Computed values

- amorphous ternary oxide containing indium and zinc in a mole ratio of 1 to 2, O atom (bonded to 1 In and 2 Zn at 1.90 to 2.04 Å), pristine, quenched model 2: HSE06 on r²SCAN geometries (remark: such values missed their lab check; a learned potential made the glass; the sign means little, as η is near 1) nuclear quadrupole coupling constant C_Q of ¹⁷O 5.00 MHz
- amorphous ternary oxide containing gallium and zinc in a mole ratio of 2 to 1, O atom (bonded to 2 Ga at 1.82 to 1.83 Å), pristine, quenched model 2: r²SCAN with semicore states (remark: such values missed their lab check; a learned potential made the glass) nuclear quadrupole coupling constant C_Q of ¹⁷O 5.57 MHz
- amorphous InGaZnO4, O atom (bonded to 3 Ga; 2.85 Å from the defect) at an O vacancy (charge +2; the missing O was bonded to 2 In, 1 Ga and 1 Zn; nearest metals Zn at 2.5 Å, In at 2.5 Å, Ga at 2.7 Å, In at 2.8 Å and Zn at 3.1 Å): LAK on r²SCAN geometries (remark: such values missed their lab check; a learned potential made the glass) nuclear quadrupole coupling constant C_Q of ¹⁷O 4.82 MHz
- amorphous mixed oxide of indium, gallium and zinc in the atomic proportions 3:2:1, O atom (bonded to 1 In, 1 Ga and 2 Zn at 1.79 to 2.26 Å), pristine, quenched model 1: LAK on r²SCAN geometries (remark: such values missed their lab check; a learned potential made the glass; the sign means little, as η is near 1) nuclear quadrupole coupling constant C_Q of ¹⁷O -2.40 MHz